| Crystal | System | Functional | Remark | S 2p CLS referenced to the mean line inside the monolayer MoS2 without the defect [eV] | Initial-state part of the S 2p shift (relative to the mean line inside the monolayer MoS2 without the defect) [eV] | Final-state (screening) part of the S 2p shift (relative to the mean line inside the monolayer MoS2 without the defect) [eV] |
|---|---|---|---|---|---|---|
| amorphous SiO2 on monolayer MoS2 | S atom (bonded to 3 Mo at 2.38 to 2.40 Å; 2.2 Å from the defect's centre; 1.6 Å into the monolayer MoS2 from the interface) at an S vacancy with added 2 F (charge 0; 0.8 Å into the monolayer MoS2 from the interface) in a stack | PBEsol ΔSCF on HSE06+D3(BJ) geometries | atoms' shifts narrowly missed their lab check; one small model of the interface | 0.05 | 0.10 | -0.05 |